DFT results

formula & system & theory & remark & outward kinetic energy left to the Cl once it has escaped (estimated after a recoil of 6.72 eV) [eV] & outward kinetic energy left to the Cl once it has escaped (estimated after a recoil of 8.223 eV) [eV] \\
\hline
hydroxylated monoclinic HfO2(001), with 7.6 bridging OH per nm², then modified (added HCl: 0.9 per nm²) & recoil ejection of Cl from the surface, kick along the outward normal to the Cl atom, which has 1 Cl-Hf bond to the surface and is outermost, 1.06 nm² cell at 0 K & r2SCAN molecular dynamics & not checked against measurements & 0.50 & 1.96 \\